Relaxed structures from a DFT study of an adlayer of NO on Rh(100)

They can include metastable forms and reference structures, such as a clean host or a free molecule. Learned potentials proposed many of the starting structures, and made any amorphous part.

A slab (N17O17Rh80), relaxed in rev-vdW-DF2 with the first 48 atoms held:
114
Lattice="10.7803 0 0 0 10.7803 0 0 0 25" pbc="T T F"
Rh 0 0 6
Rh 2.695 0 6
Rh 5.39 0 6
Rh 8.085 0 6
Rh 0 2.695 6
Rh 2.695 2.695 6
Rh 5.39 2.695 6
Rh 8.085 2.695 6
Rh 0 5.39 6
Rh 2.695 5.39 6
Rh 5.39 5.39 6
Rh 8.085 5.39 6
Rh 0 8.085 6
Rh 2.695 8.085 6
Rh 5.39 8.085 6
Rh 8.085 8.085 6
Rh 1.347 1.347 7.906
Rh 4.043 1.347 7.906
Rh 6.738 1.347 7.906
Rh 9.433 1.347 7.906
Rh 1.347 4.043 7.906
Rh 4.043 4.043 7.906
Rh 6.738 4.043 7.906
Rh 9.433 4.043 7.906
Rh 1.347 6.738 7.906
Rh 4.043 6.738 7.906
Rh 6.738 6.738 7.906
Rh 9.433 6.738 7.906
Rh 1.347 9.433 7.906
Rh 4.043 9.433 7.906
Rh 6.738 9.433 7.906
Rh 9.433 9.433 7.906
Rh 0 0 9.811
Rh 2.695 0 9.811
Rh 5.39 0 9.811
Rh 8.085 0 9.811
Rh 0 2.695 9.811
Rh 2.695 2.695 9.811
Rh 5.39 2.695 9.811
Rh 8.085 2.695 9.811
Rh 0 5.39 9.811
Rh 2.695 5.39 9.811
Rh 5.39 5.39 9.811
Rh 8.085 5.39 9.811
Rh 0 8.085 9.811
Rh 2.695 8.085 9.811
Rh 5.39 8.085 9.811
Rh 8.085 8.085 9.811
Rh 1.347 1.345 11.695
Rh 4.038 1.345 11.688
Rh 9.437 1.345 11.688
Rh 6.738 1.366 11.708
Rh 1.348 4.036 11.688
Rh 4.056 4.053 11.722
Rh 6.738 4.051 11.725
Rh 9.42 4.053 11.722
Rh 1.347 6.744 11.688
Rh 4.055 6.728 11.722
Rh 6.737 6.729 11.725
Rh 9.42 6.727 11.722
Rh 1.348 9.435 11.695
Rh 4.038 9.435 11.688
Rh 6.738 9.414 11.708
Rh 9.437 9.435 11.688
Rh 0.001 0 13.739
Rh 2.695 0 13.739
Rh 5.385 0 13.699
Rh 8.091 -0.001 13.699
Rh 0.017 2.684 13.723
Rh 2.68 2.684 13.723
Rh 5.388 2.669 13.732
Rh 8.089 2.669 13.732
Rh 0.02 5.39 13.703
Rh 2.676 5.39 13.703
Rh 0.015 8.096 13.723
Rh 2.679 8.096 13.724
Rh 5.387 8.111 13.732
Rh 8.088 8.11 13.732
Rh 5.312 5.39 13.89
Rh 8.164 5.39 13.89
N 2.706 1.349 15.136
N 5.426 1.305 15.119
N 8.057 1.304 15.119
N 10.776 1.349 15.136
N 0.094 4.048 15.119
N 2.601 4.048 15.119
N 0.095 6.733 15.119
N 2.603 6.733 15.119
N 2.699 9.432 15.136
N 10.769 9.432 15.136
N 5.418 9.476 15.119
N 8.049 9.474 15.119
N 5.033 3.841 15.202
N 8.443 3.841 15.202
N 5.036 6.938 15.202
N 8.441 6.938 15.202
N 6.738 5.387 15.278
O 5.431 1.289 16.301
O 8.055 1.288 16.301
O 2.719 1.358 16.32
O 10.767 1.358 16.32
O 0.137 4.062 16.3
O 2.558 4.061 16.3
O 0.138 6.719 16.3
O 2.56 6.719 16.3
O 2.708 9.423 16.32
O 10.756 9.422 16.32
O 5.419 9.492 16.301
O 8.043 9.49 16.301
O 4.955 3.787 16.379
O 8.52 3.787 16.38
O 4.96 6.991 16.38
O 8.518 6.992 16.379
O 6.738 5.387 16.454

A slab (N17O17Rh80), relaxed in rev-vdW-DF2 with the first 48 atoms held:
114
Lattice="10.7803 0 0 0 10.7803 0 0 0 25" pbc="T T F"
Rh 0 0 6
Rh 2.695 0 6
Rh 5.39 0 6
Rh 8.085 0 6
Rh 0 2.695 6
Rh 2.695 2.695 6
Rh 5.39 2.695 6
Rh 8.085 2.695 6
Rh 0 5.39 6
Rh 2.695 5.39 6
Rh 5.39 5.39 6
Rh 8.085 5.39 6
Rh 0 8.085 6
Rh 2.695 8.085 6
Rh 5.39 8.085 6
Rh 8.085 8.085 6
Rh 1.347 1.347 7.906
Rh 4.043 1.347 7.906
Rh 6.738 1.347 7.906
Rh 9.433 1.347 7.906
Rh 1.347 4.043 7.906
Rh 4.043 4.043 7.906
Rh 6.738 4.043 7.906
Rh 9.433 4.043 7.906
Rh 1.347 6.738 7.906
Rh 4.043 6.738 7.906
Rh 6.738 6.738 7.906
Rh 9.433 6.738 7.906
Rh 1.347 9.433 7.906
Rh 4.043 9.433 7.906
Rh 6.738 9.433 7.906
Rh 9.433 9.433 7.906
Rh 0 0 9.811
Rh 2.695 0 9.811
Rh 5.39 0 9.811
Rh 8.085 0 9.811
Rh 0 2.695 9.811
Rh 2.695 2.695 9.811
Rh 5.39 2.695 9.811
Rh 8.085 2.695 9.811
Rh 0 5.39 9.811
Rh 2.695 5.39 9.811
Rh 5.39 5.39 9.811
Rh 8.085 5.39 9.811
Rh 0 8.085 9.811
Rh 2.695 8.085 9.811
Rh 5.39 8.085 9.811
Rh 8.085 8.085 9.811
Rh 1.348 1.353 11.721
Rh 4.046 1.355 11.692
Rh 6.738 1.37 11.694
Rh 9.429 1.356 11.692
Rh 1.347 4.035 11.749
Rh 6.737 4.051 11.717
Rh 1.346 6.695 11.702
Rh 4.039 6.717 11.722
Rh 6.737 6.75 11.703
Rh 9.436 6.718 11.722
Rh 1.347 9.413 11.675
Rh 4.049 9.434 11.663
Rh 9.426 9.434 11.663
Rh 6.737 9.452 11.679
Rh 4.029 4.052 11.752
Rh 9.446 4.052 11.752
Rh 0.021 8.084 13.622
Rh 2.67 8.081 13.619
Rh 5.403 0.009 13.695
Rh 8.072 0.008 13.695
Rh 5.403 5.441 13.749
Rh 8.072 5.441 13.75
Rh 5.384 8.173 13.712
Rh 8.088 8.172 13.711
Rh 2.702 10.678 13.694
Rh 10.772 10.681 13.692
Rh 0 2.619 13.771
Rh 2.695 2.618 13.771
Rh 5.403 2.713 13.759
Rh 8.072 2.713 13.759
Rh 2.767 5.373 13.948
Rh 10.708 5.374 13.948
N 1.347 9.378 14.824
N 6.737 9.41 14.894
N 4.123 9.609 14.895
N 9.353 9.603 14.891
N 0.037 1.202 15.119
N 2.657 1.203 15.119
N 5.401 1.341 15.131
N 8.075 1.339 15.131
N 5.441 6.828 15.135
N 8.031 6.828 15.135
N 3.011 3.788 15.243
N 10.467 3.788 15.243
N 5.469 4.088 15.153
N 8.008 4.087 15.153
N 3.008 7.058 15.188
N 10.467 7.054 15.188
N 1.349 5.431 15.314
O 1.347 9.37 16.029
O 6.737 9.424 16.094
O 4.095 9.597 16.09
O 9.381 9.593 16.087
O 0.028 1.113 16.298
O 2.663 1.114 16.298
O 5.389 1.277 16.313
O 8.085 1.274 16.313
O 5.506 4.099 16.336
O 7.971 4.099 16.336
O 5.486 6.875 16.316
O 7.987 6.875 16.316
O 3.077 3.711 16.42
O 10.402 3.711 16.42
O 2.999 7.232 16.354
O 10.474 7.228 16.354
O 1.348 5.444 16.49

A slab (N17O17Rh80), relaxed in rev-vdW-DF2 with the first 48 atoms held:
114
Lattice="10.7803 0 0 0 10.7803 0 0 0 25" pbc="T T F"
Rh 0 0 6
Rh 2.695 0 6
Rh 5.39 0 6
Rh 8.085 0 6
Rh 0 2.695 6
Rh 2.695 2.695 6
Rh 5.39 2.695 6
Rh 8.085 2.695 6
Rh 0 5.39 6
Rh 2.695 5.39 6
Rh 5.39 5.39 6
Rh 8.085 5.39 6
Rh 0 8.085 6
Rh 2.695 8.085 6
Rh 5.39 8.085 6
Rh 8.085 8.085 6
Rh 1.347 1.347 7.906
Rh 4.043 1.347 7.906
Rh 6.738 1.347 7.906
Rh 9.433 1.347 7.906
Rh 1.347 4.043 7.906
Rh 4.043 4.043 7.906
Rh 6.738 4.043 7.906
Rh 9.433 4.043 7.906
Rh 1.347 6.738 7.906
Rh 4.043 6.738 7.906
Rh 6.738 6.738 7.906
Rh 9.433 6.738 7.906
Rh 1.347 9.433 7.906
Rh 4.043 9.433 7.906
Rh 6.738 9.433 7.906
Rh 9.433 9.433 7.906
Rh 0 0 9.811
Rh 2.695 0 9.811
Rh 5.39 0 9.811
Rh 8.085 0 9.811
Rh 0 2.695 9.811
Rh 2.695 2.695 9.811
Rh 5.39 2.695 9.811
Rh 8.085 2.695 9.811
Rh 0 5.39 9.811
Rh 2.695 5.39 9.811
Rh 5.39 5.39 9.811
Rh 8.085 5.39 9.811
Rh 0 8.085 9.811
Rh 2.695 8.085 9.811
Rh 5.39 8.085 9.811
Rh 8.085 8.085 9.811
Rh 1.348 1.35 11.711
Rh 6.738 1.339 11.705
Rh 4.045 1.358 11.702
Rh 9.431 1.358 11.701
Rh 1.348 4.039 11.712
Rh 4.045 4.032 11.702
Rh 9.431 4.032 11.702
Rh 6.738 4.051 11.706
Rh 1.347 6.747 11.688
Rh 4.04 6.729 11.703
Rh 6.738 6.719 11.705
Rh 9.434 6.73 11.704
Rh 1.347 9.422 11.688
Rh 4.04 9.441 11.703
Rh 9.434 9.441 11.705
Rh 6.737 9.451 11.705
Rh 0.012 0.003 13.704
Rh 2.685 0.003 13.703
Rh 2.701 2.696 13.716
Rh 5.378 2.694 13.719
Rh 8.096 2.694 13.719
Rh 10.775 2.696 13.715
Rh 0.012 5.387 13.705
Rh 2.685 5.387 13.705
Rh 5.426 8.085 13.655
Rh 8.037 8.085 13.668
Rh 5.41 5.446 13.817
Rh 8.068 5.444 13.816
Rh 2.699 8.085 13.752
Rh 10.772 8.085 13.754
Rh 5.41 10.724 13.816
Rh 8.068 10.725 13.816
N 6.743 6.643 14.957
N 6.742 9.524 14.956
N 1.349 0.183 15.09
N 1.349 5.22 15.093
N 1.346 8.091 15.147
N 4.141 8.085 15.108
N 9.334 8.085 15.112
N 5.51 1.424 15.155
N 7.965 1.424 15.156
N 5.511 3.964 15.156
N 7.965 3.964 15.156
N 3.887 5.662 15.159
N 9.591 5.66 15.159
N 3.885 10.506 15.158
N 9.593 10.508 15.158
N 2.8 2.699 15.492
N 10.676 2.699 15.491
O 6.74 6.71 16.157
O 6.74 9.458 16.157
O 1.349 0.266 16.271
O 5.521 1.423 16.337
O 7.954 1.423 16.338
O 5.522 3.965 16.338
O 7.954 3.965 16.338
O 1.349 5.146 16.275
O 3.857 5.696 16.337
O 9.619 5.695 16.338
O 1.347 8.099 16.335
O 4.254 8.085 16.287
O 9.225 8.085 16.291
O 3.854 10.474 16.336
O 9.623 10.476 16.337
O 2.938 2.712 16.647
O 10.539 2.71 16.647

A slab (N17O17Rh80), relaxed in rev-vdW-DF2 with the first 48 atoms held:
114
Lattice="10.7803 0 0 0 10.7803 0 0 0 25" pbc="T T F"
Rh 0 0 6
Rh 2.695 0 6
Rh 5.39 0 6
Rh 8.085 0 6
Rh 0 2.695 6
Rh 2.695 2.695 6
Rh 5.39 2.695 6
Rh 8.085 2.695 6
Rh 0 5.39 6
Rh 2.695 5.39 6
Rh 5.39 5.39 6
Rh 8.085 5.39 6
Rh 0 8.085 6
Rh 2.695 8.085 6
Rh 5.39 8.085 6
Rh 8.085 8.085 6
Rh 1.347 1.347 7.906
Rh 4.043 1.347 7.906
Rh 6.738 1.347 7.906
Rh 9.433 1.347 7.906
Rh 1.347 4.043 7.906
Rh 4.043 4.043 7.906
Rh 6.738 4.043 7.906
Rh 9.433 4.043 7.906
Rh 1.347 6.738 7.906
Rh 4.043 6.738 7.906
Rh 6.738 6.738 7.906
Rh 9.433 6.738 7.906
Rh 1.347 9.433 7.906
Rh 4.043 9.433 7.906
Rh 6.738 9.433 7.906
Rh 9.433 9.433 7.906
Rh 0 0 9.811
Rh 2.695 0 9.811
Rh 5.39 0 9.811
Rh 8.085 0 9.811
Rh 0 2.695 9.811
Rh 2.695 2.695 9.811
Rh 5.39 2.695 9.811
Rh 8.085 2.695 9.811
Rh 0 5.39 9.811
Rh 2.695 5.39 9.811
Rh 5.39 5.39 9.811
Rh 8.085 5.39 9.811
Rh 0 8.085 9.811
Rh 2.695 8.085 9.811
Rh 5.39 8.085 9.811
Rh 8.085 8.085 9.811
Rh 1.359 1.348 11.704
Rh 4.062 1.347 11.679
Rh 6.761 1.347 11.694
Rh 9.441 1.348 11.716
Rh 1.327 4.046 11.721
Rh 4.044 4.036 11.663
Rh 6.745 4.038 11.692
Rh 1.304 6.738 11.701
Rh 4.022 6.738 11.675
Rh 6.742 6.737 11.721
Rh 9.425 6.738 11.748
Rh 1.328 9.429 11.721
Rh 4.044 9.44 11.663
Rh 6.746 9.436 11.691
Rh 9.441 4.057 11.751
Rh 9.442 9.419 11.751
Rh 2.69 5.415 13.617
Rh 2.691 8.061 13.618
Rh 0.052 0.014 13.749
Rh 5.401 0.012 13.694
Rh 0.051 2.683 13.749
Rh 2.782 2.7 13.712
Rh 5.398 2.68 13.696
Rh 5.287 5.382 13.695
Rh 5.289 8.094 13.693
Rh 2.784 10.776 13.712
Rh 8.104 0.013 13.758
Rh 8.103 2.682 13.758
Rh 8.008 5.389 13.77
Rh 8.009 8.084 13.77
Rh 10.763 5.32 13.947
Rh 10.763 8.157 13.948
N 3.991 6.739 14.823
N 4.022 1.35 14.894
N 4.22 3.962 14.896
N 4.215 9.516 14.894
N 6.731 0.01 15.13
N 1.439 0.052 15.134
N 1.438 2.645 15.136
N 6.731 2.682 15.13
N 6.593 5.426 15.119
N 6.593 8.048 15.118
N 9.479 0.077 15.152
N 9.477 2.616 15.152
N 1.67 5.075 15.188
N 9.179 5.077 15.241
N 1.668 8.403 15.187
N 9.179 8.398 15.241
N 0.047 6.737 15.313
O 3.981 6.739 16.028
O 4.034 1.35 16.094
O 4.209 3.989 16.092
O 4.205 9.487 16.09
O 6.667 0 16.312
O 1.485 0.097 16.316
O 9.488 0.115 16.335
O 1.483 2.599 16.317
O 9.488 2.58 16.334
O 6.667 2.694 16.312
O 6.505 5.42 16.298
O 6.504 8.056 16.297
O 9.104 5.011 16.419
O 1.843 5.087 16.355
O 1.843 8.392 16.353
O 9.102 8.464 16.418
O 0.055 6.738 16.49

A slab (N18O18Rh80), relaxed in rev-vdW-DF2 with the first 48 atoms held:
116
Lattice="10.7803 0 0 0 10.7803 0 0 0 25" pbc="T T F"
Rh 0 0 6
Rh 2.695 0 6
Rh 5.39 0 6
Rh 8.085 0 6
Rh 0 2.695 6
Rh 2.695 2.695 6
Rh 5.39 2.695 6
Rh 8.085 2.695 6
Rh 0 5.39 6
Rh 2.695 5.39 6
Rh 5.39 5.39 6
Rh 8.085 5.39 6
Rh 0 8.085 6
Rh 2.695 8.085 6
Rh 5.39 8.085 6
Rh 8.085 8.085 6
Rh 1.347 1.347 7.906
Rh 4.043 1.347 7.906
Rh 6.738 1.347 7.906
Rh 9.433 1.347 7.906
Rh 1.347 4.043 7.906
Rh 4.043 4.043 7.906
Rh 6.738 4.043 7.906
Rh 9.433 4.043 7.906
Rh 1.347 6.738 7.906
Rh 4.043 6.738 7.906
Rh 6.738 6.738 7.906
Rh 9.433 6.738 7.906
Rh 1.347 9.433 7.906
Rh 4.043 9.433 7.906
Rh 6.738 9.433 7.906
Rh 9.433 9.433 7.906
Rh 0 0 9.811
Rh 2.695 0 9.811
Rh 5.39 0 9.811
Rh 8.085 0 9.811
Rh 0 2.695 9.811
Rh 2.695 2.695 9.811
Rh 5.39 2.695 9.811
Rh 8.085 2.695 9.811
Rh 0 5.39 9.811
Rh 2.695 5.39 9.811
Rh 5.39 5.39 9.811
Rh 8.085 5.39 9.811
Rh 0 8.085 9.811
Rh 2.695 8.085 9.811
Rh 5.39 8.085 9.811
Rh 8.085 8.085 9.811
Rh 1.334 1.341 11.674
Rh 4.033 1.337 11.665
Rh 6.739 1.346 11.682
Rh 9.432 1.356 11.678
Rh 1.371 4.052 11.702
Rh 4.066 4.06 11.708
Rh 6.763 4.062 11.701
Rh 9.448 4.059 11.699
Rh 1.34 6.727 11.705
Rh 9.39 6.749 11.721
Rh 1.36 9.43 11.683
Rh 4.072 9.411 11.713
Rh 6.751 9.404 11.745
Rh 9.432 9.426 11.704
Rh 4.036 6.732 11.765
Rh 6.702 6.743 11.764
Rh 2.701 2.607 13.644
Rh 5.391 2.708 13.642
Rh 0.043 0.049 13.709
Rh 8.126 0.008 13.695
Rh 5.443 0.063 13.665
Rh 0.007 2.738 13.717
Rh 8.103 2.685 13.675
Rh 10.777 5.444 13.716
Rh 2.636 8.046 13.678
Rh 10.775 8.142 13.667
Rh 2.71 10.719 13.695
Rh 2.66 5.347 13.811
Rh 5.341 5.374 13.8
Rh 8.071 5.37 13.81
Rh 8.091 8.06 13.909
Rh 5.25 8.114 14.006
N 5.734 1.44 15.045
N 2.968 1.263 15.063
N 0.25 1.4 15.103
N 8.366 1.366 15.07
N 2.362 3.846 15.063
N 4.945 3.932 15.066
N 7.964 3.93 15.135
N 10.585 4.104 15.11
N 0.348 6.834 15.077
N 2.535 9.353 15.096
N 10.752 9.484 15.097
N 8.723 6.603 15.198
N 8.233 9.572 15.165
N 5.144 9.726 15.161
N 6.357 5.926 15.486
N 2.921 6.315 15.546
N 6.647 7.698 15.467
N 4.218 7.29 15.725
O 3.113 1.269 16.238
O 8.491 1.384 16.245
O 5.857 1.476 16.221
O 2.248 3.718 16.232
O 4.768 3.835 16.232
O 0.374 1.403 16.281
O 7.956 3.857 16.314
O 10.521 4.115 16.292
O 0.377 6.884 16.255
O 2.462 9.367 16.28
O 10.766 9.475 16.279
O 8.325 9.659 16.338
O 5.06 9.881 16.326
O 8.849 6.55 16.373
O 6.364 5.589 16.614
O 2.478 6.085 16.626
O 6.713 8.029 16.603
O 4.31 7.625 16.852

A slab (N18O18Rh80), relaxed in rev-vdW-DF2 with the first 48 atoms held:
116
Lattice="10.7803 0 0 0 10.7803 0 0 0 25" pbc="T T F"
Rh 0 0 6
Rh 2.695 0 6
Rh 5.39 0 6
Rh 8.085 0 6
Rh 0 2.695 6
Rh 2.695 2.695 6
Rh 5.39 2.695 6
Rh 8.085 2.695 6
Rh 0 5.39 6
Rh 2.695 5.39 6
Rh 5.39 5.39 6
Rh 8.085 5.39 6
Rh 0 8.085 6
Rh 2.695 8.085 6
Rh 5.39 8.085 6
Rh 8.085 8.085 6
Rh 1.347 1.347 7.906
Rh 4.043 1.347 7.906
Rh 6.738 1.347 7.906
Rh 9.433 1.347 7.906
Rh 1.347 4.043 7.906
Rh 4.043 4.043 7.906
Rh 6.738 4.043 7.906
Rh 9.433 4.043 7.906
Rh 1.347 6.738 7.906
Rh 4.043 6.738 7.906
Rh 6.738 6.738 7.906
Rh 9.433 6.738 7.906
Rh 1.347 9.433 7.906
Rh 4.043 9.433 7.906
Rh 6.738 9.433 7.906
Rh 9.433 9.433 7.906
Rh 0 0 9.811
Rh 2.695 0 9.811
Rh 5.39 0 9.811
Rh 8.085 0 9.811
Rh 0 2.695 9.811
Rh 2.695 2.695 9.811
Rh 5.39 2.695 9.811
Rh 8.085 2.695 9.811
Rh 0 5.39 9.811
Rh 2.695 5.39 9.811
Rh 5.39 5.39 9.811
Rh 8.085 5.39 9.811
Rh 0 8.085 9.811
Rh 2.695 8.085 9.811
Rh 5.39 8.085 9.811
Rh 8.085 8.085 9.811
Rh 1.3 1.329 11.747
Rh 4.007 1.337 11.713
Rh 6.715 1.344 11.713
Rh 9.415 1.333 11.747
Rh 1.357 4.002 11.702
Rh 4.041 4.035 11.687
Rh 9.461 4.037 11.68
Rh 6.726 4.071 11.661
Rh 1.358 6.708 11.659
Rh 4.047 6.746 11.69
Rh 9.408 6.74 11.678
Rh 6.726 6.778 11.707
Rh 1.366 9.437 11.713
Rh 4.083 9.44 11.717
Rh 9.453 9.45 11.748
Rh 6.786 9.453 11.75
Rh 8.006 2.78 13.586
Rh 0.009 5.341 13.64
Rh 8.073 5.423 13.632
Rh 0.081 8 13.589
Rh 5.349 2.723 13.673
Rh 2.695 5.359 13.679
Rh 5.381 5.418 13.682
Rh 2.734 8.055 13.67
Rh 5.41 0.035 13.764
Rh 2.626 2.65 13.768
Rh 5.453 8.129 13.797
Rh 2.667 10.745 13.752
Rh 8.146 0.179 13.916
Rh 8.22 8.191 13.937
Rh 10.742 10.604 13.918
Rh 10.681 2.538 13.99
N 8.946 1.777 15.01
N 7.693 4.081 15.005
N 0.371 6.704 15.009
N 9.889 9.037 14.997
N 5.632 1.439 15.1
N 2.484 4.053 15.11
N 5.101 4.064 15.066
N 10.466 4.152 15.099
N 8.432 6.6 15.087
N 2.957 6.708 15.067
N 5.568 6.705 15.127
N 2.418 9.344 15.089
N 2.949 1.287 15.166
N 5.082 9.51 15.179
N 7.281 8.764 15.74
N 0.385 0.446 15.841
N 0.667 1.846 15.826
N 7.663 10.407 15.762
O 8.894 1.924 16.199
O 5.004 4.06 16.244
O 7.584 4.066 16.182
O 10.252 4.299 16.25
O 8.647 6.462 16.24
O 0.473 6.732 16.186
O 3.038 6.711 16.247
O 9.908 8.895 16.187
O 3.19 1.273 16.325
O 5.711 1.529 16.275
O 2.436 4.127 16.286
O 5.588 6.616 16.305
O 2.332 9.255 16.261
O 4.834 9.543 16.338
O 7.561 0.069 16.846
O 7.238 8.34 16.837
O 0.811 2.368 16.91
O 0.515 10.681 16.914

A slab (N18O18Rh80), relaxed in rev-vdW-DF2 with the first 48 atoms held:
116
Lattice="10.7803 0 0 0 10.7803 0 0 0 25" pbc="T T F"
Rh 0 0 6
Rh 2.695 0 6
Rh 5.39 0 6
Rh 8.085 0 6
Rh 0 2.695 6
Rh 2.695 2.695 6
Rh 5.39 2.695 6
Rh 8.085 2.695 6
Rh 0 5.39 6
Rh 2.695 5.39 6
Rh 5.39 5.39 6
Rh 8.085 5.39 6
Rh 0 8.085 6
Rh 2.695 8.085 6
Rh 5.39 8.085 6
Rh 8.085 8.085 6
Rh 1.347 1.347 7.906
Rh 4.043 1.347 7.906
Rh 6.738 1.347 7.906
Rh 9.433 1.347 7.906
Rh 1.347 4.043 7.906
Rh 4.043 4.043 7.906
Rh 6.738 4.043 7.906
Rh 9.433 4.043 7.906
Rh 1.347 6.738 7.906
Rh 4.043 6.738 7.906
Rh 6.738 6.738 7.906
Rh 9.433 6.738 7.906
Rh 1.347 9.433 7.906
Rh 4.043 9.433 7.906
Rh 6.738 9.433 7.906
Rh 9.433 9.433 7.906
Rh 0 0 9.811
Rh 2.695 0 9.811
Rh 5.39 0 9.811
Rh 8.085 0 9.811
Rh 0 2.695 9.811
Rh 2.695 2.695 9.811
Rh 5.39 2.695 9.811
Rh 8.085 2.695 9.811
Rh 0 5.39 9.811
Rh 2.695 5.39 9.811
Rh 5.39 5.39 9.811
Rh 8.085 5.39 9.811
Rh 0 8.085 9.811
Rh 2.695 8.085 9.811
Rh 5.39 8.085 9.811
Rh 8.085 8.085 9.811
Rh 6.703 1.335 11.727
Rh 1.292 1.381 11.749
Rh 3.981 1.351 11.723
Rh 9.393 1.381 11.726
Rh 4.036 4.021 11.729
Rh 6.757 4.009 11.736
Rh 9.447 4.048 11.726
Rh 1.372 6.744 11.684
Rh 4.072 6.72 11.684
Rh 6.753 6.709 11.679
Rh 9.453 6.74 11.677
Rh 4.043 9.423 11.67
Rh 6.728 9.414 11.656
Rh 1.36 9.456 11.663
Rh 9.445 9.466 11.691
Rh 1.35 4.045 11.75
Rh 8.174 8.056 13.65
Rh 10.623 0.082 13.749
Rh 5.351 2.652 13.735
Rh 2.729 5.375 13.732
Rh 5.419 5.364 13.739
Rh 8.103 5.364 13.73
Rh 0.049 5.603 13.715
Rh 2.827 8.084 13.657
Rh 5.485 8.098 13.719
Rh 0.093 8.287 13.718
Rh 7.978 10.645 13.688
Rh 2.549 10.703 13.695
Rh 5.265 10.749 13.684
Rh 8.004 2.607 13.903
Rh 10.738 2.882 13.893
Rh 2.68 2.62 13.969
N 1.691 9.15 14.937
N 6.93 9.111 14.907
N 4.364 9.323 14.934
N 9.546 9.445 14.868
N 5.374 3.998 15.139
N 5.519 6.706 15.121
N 8.261 6.74 15.087
N 2.859 6.758 15.086
N 0.139 6.964 15.114
N 7.665 0.924 15.25
N 5.379 1.281 15.154
N 2.846 4.141 15.205
N 7.879 4.118 15.182
N 10.662 4.44 15.179
N 2.956 0.959 15.265
N 9.478 2.226 15.288
N 0.497 0.576 15.539
N 1.184 2.3 15.537
O 1.716 9.086 16.131
O 6.921 9.102 16.101
O 4.319 9.306 16.126
O 9.464 9.367 16.066
O 5.353 1.29 16.338
O 5.375 3.994 16.323
O 2.914 6.83 16.265
O 5.57 6.751 16.302
O 8.303 6.813 16.267
O 0.166 7.025 16.292
O 3.065 0.791 16.427
O 7.689 0.764 16.415
O 2.932 4.247 16.378
O 7.838 4.179 16.364
O 10.559 4.523 16.352
O 9.456 2.323 16.464
O 0.396 0.24 16.65
O 1.253 2.609 16.673

A slab (N18O18Rh80), relaxed in rev-vdW-DF2 with the first 48 atoms held:
116
Lattice="10.7803 0 0 0 10.7803 0 0 0 25" pbc="T T F"
Rh 0 0 6
Rh 2.695 0 6
Rh 5.39 0 6
Rh 8.085 0 6
Rh 0 2.695 6
Rh 2.695 2.695 6
Rh 5.39 2.695 6
Rh 8.085 2.695 6
Rh 0 5.39 6
Rh 2.695 5.39 6
Rh 5.39 5.39 6
Rh 8.085 5.39 6
Rh 0 8.085 6
Rh 2.695 8.085 6
Rh 5.39 8.085 6
Rh 8.085 8.085 6
Rh 1.347 1.347 7.906
Rh 4.043 1.347 7.906
Rh 6.738 1.347 7.906
Rh 9.433 1.347 7.906
Rh 1.347 4.043 7.906
Rh 4.043 4.043 7.906
Rh 6.738 4.043 7.906
Rh 9.433 4.043 7.906
Rh 1.347 6.738 7.906
Rh 4.043 6.738 7.906
Rh 6.738 6.738 7.906
Rh 9.433 6.738 7.906
Rh 1.347 9.433 7.906
Rh 4.043 9.433 7.906
Rh 6.738 9.433 7.906
Rh 9.433 9.433 7.906
Rh 0 0 9.811
Rh 2.695 0 9.811
Rh 5.39 0 9.811
Rh 8.085 0 9.811
Rh 0 2.695 9.811
Rh 2.695 2.695 9.811
Rh 5.39 2.695 9.811
Rh 8.085 2.695 9.811
Rh 0 5.39 9.811
Rh 2.695 5.39 9.811
Rh 5.39 5.39 9.811
Rh 8.085 5.39 9.811
Rh 0 8.085 9.811
Rh 2.695 8.085 9.811
Rh 5.39 8.085 9.811
Rh 8.085 8.085 9.811
Rh 9.424 1.337 11.705
Rh 6.694 1.359 11.721
Rh 1.377 4.021 11.714
Rh 4.056 4.014 11.745
Rh 6.737 4.036 11.704
Rh 9.445 4.04 11.683
Rh 1.338 6.727 11.665
Rh 4.044 6.736 11.682
Rh 6.737 6.746 11.678
Rh 9.419 6.731 11.674
Rh 6.753 9.449 11.699
Rh 9.456 9.442 11.701
Rh 1.371 9.451 11.708
Rh 4.068 9.452 11.701
Rh 1.34 1.342 11.765
Rh 4.006 1.352 11.765
Rh 0.006 7.998 13.643
Rh 2.696 8.099 13.642
Rh 8.081 0.052 13.715
Rh 10.72 2.657 13.68
Rh 8.079 2.751 13.667
Rh 0.015 5.33 13.695
Rh 5.432 5.399 13.695
Rh 8.128 5.439 13.709
Rh 2.749 5.454 13.665
Rh 5.408 8.075 13.674
Rh 8.092 8.127 13.716
Rh 10.744 10.738 13.81
Rh 2.645 10.764 13.801
Rh 5.375 10.76 13.81
Rh 5.395 2.67 13.911
Rh 2.554 2.725 14.007
N 3.041 6.831 15.044
N 8.429 1.442 15.077
N 10.617 3.965 15.097
N 8.054 4.093 15.097
N 0.275 6.654 15.063
N 5.674 6.757 15.069
N 8.337 6.789 15.103
N 10.444 9.238 15.062
N 2.248 9.321 15.067
N 5.266 9.32 15.135
N 7.887 9.492 15.109
N 6.025 1.213 15.2
N 5.534 4.183 15.166
N 2.447 4.338 15.162
N 3.658 0.536 15.488
N 0.223 0.927 15.543
N 3.949 2.309 15.47
N 1.518 1.904 15.722
O 0.421 6.661 16.237
O 5.801 6.775 16.244
O 3.167 6.867 16.22
O 10.33 9.109 16.232
O 2.07 9.224 16.232
O 8.459 1.491 16.255
O 10.543 3.98 16.282
O 8.067 4.084 16.28
O 5.625 4.27 16.338
O 2.364 4.493 16.327
O 8.463 6.793 16.28
O 5.258 9.246 16.314
O 7.823 9.504 16.291
O 6.15 1.16 16.374
O 3.665 0.198 16.616
O 10.561 0.698 16.624
O 4.014 2.64 16.606
O 1.612 2.236 16.849
